Calculated properties

Co3NiSi8 [C2/m, #12], +1% biaxial strain in the (001) plane, other dimensions held by MACE-MPA-0 (machine-learned potential) => energy relative to the unstrained structure 3.397 meV per atom, average of the two in-plane principal stresses (tension taken as positive) 4.036 GPa